Computed values

According to r2SCAN+rVV10, CrGeOS (space group Amm2, #38) has a plasma energy of 4.45 eV, a root-mean-square Fermi velocity of 7.73 ×10⁵ m/s, a ρ_0 × λ of 22.4 ×10⁻¹⁶ Ω m², a smallest intraband plasma frequency of 0.59 eV, a maximum plasma frequency of 5.73 eV and a resistivity × MFP along the best axis of 14.7 ×10⁻¹⁶ Ω m².

At the r2SCAN level, PdPtAg (space group P3m1, #156) shows a bulk modulus B of 182 GPa.

At the r2SCAN level, Ti2NH (space group P3m1) shows a formation enthalpy of -1.31 eV per atom.

At the r2SCAN level, Au3Al2 (space group Pnma, #62) shows a formation enthalpy of -0.33 eV per atom.

At the r2SCAN+rVV10 level, Na2YScTe4 (space group P2/m) shows a tellurium 5p band centre (filled states only, valence band top at zero) of -2.05 eV.

According to r2SCAN, GeVS2 (space group P63/mmc) has an unscreened Drude ħω_p of 3.95 eV, a lowest of the three principal unscreened plasma energies of 2.10 eV, a lowest plasmon energy of 8.05 eV, a solar energy absorption of an opaque layer of 47 %, a visible light transmission (VLT) through a 10 nm film of 25 % and a hyperbolic bandwidth of 0.22 eV.

At the r2SCAN level, Fe2Ga (space group P63/mmc) shows an avg. Bader charge (Fe) of 0.08 e and an avg. Bader charge (Ga) of -0.16 e.

At the r2SCAN level, Lu4Ru7Ge6 (space group Im-3m) shows an average Bader volume per Lu atom of 13.2 Å3, an average Bader volume per Ru atom of 17.9 Å3 and an average Bader volume per Ge atom of 16.9 Å3.

According to r2SCAN+rVV10, Cu3GeTe4 (space group Pmn2_1, #31) has a resistivity–mean free path product along the worst axis of 41.7 ×10⁻¹⁶ Ω m².

At the r2SCAN level, Nd3FeGaSe7 (space group P6_3, #173) shows a number of electrons in occupied 5d states per Nd atom of 1.8, a number of electrons in occupied 3d states per Fe atom of 6.4, an iron 3d band centre (filled states only, valence band top at zero) of -3.20 eV, a number of electrons in occupied 4s states per Ga atom of 1.0, a gallium 4s band centre (filled states only, valence band top at zero) of -7.87 eV and a number of electrons in occupied 4p states per Ga atom of 1.7.

At the r2SCAN shifted to the HSE06 gap level, K2ZnP4O12 (space group Cc, #9) shows a photon energy hν at the 1 per micron onset of direct absorption of 7.76 eV, a calculated onset energy in excess of the band gap E_g of 0.70 eV, a photon energy hν at the 10 per micron onset of direct absorption of 8.73 eV, a direct absorption coefficient at 589 nm of 0.00 per μm and a maximum theoretical PV efficiency for a 0.5-micrometer-thick absorber (direct absorption only) of 0.0 %.

According to r2SCAN+U, MgMnF4 (space group Cmmm, #65) has a μ_0M of 0.81 T.

At the HSE06 level, TcBr2 (space group C2/m, #12) shows a calculated lowest direct bandgap of 2.10 eV and a calculated band gap in the presence of spin-orbit coupling of 2.08 eV.

According to r2SCAN+rVV10, C8H5Mn2NO8 (space group P-1, #2) has a V_zz at the N nucleus of -7.83 ×10²¹ V/m², an EFG asymmetry parameter η at the N site of 0.25, a N quadrupolar coupling magnitude of 3.87 MHz and a highest-frequency N NQR line of 3.15 MHz.

At the r2SCAN level, Cs2GeF4 (space group P2_1/m, #11) shows a b-axis electron effective mass of 0.98 m0, a m_e* at 13° from the (100) plane normal of 3.0 m0 and an effective mass of electrons at an angle of 13° to the crystallographic c axis of 8.1 m0.

At the r2SCAN+rVV10 level, Cs2NaBiCl6 (space group Fm-3m, #225) shows a shear modulus of 13.0 GPa, a Young's modulus E of 32.9 GPa, a lateral contraction ratio ν of 0.27, a density of 3.78 g/cm³, a bulk modulus of 23.6 GPa and an A^U of 0.64.